First-principles data

When Co at the Σ5 (001) twist grain boundary in fcc Cu (substituting for Cu, 1.56 solute atoms per nm²) is calculated with GGA-PBEsol, the Co solute magnetic moment is 1.53 μ_B.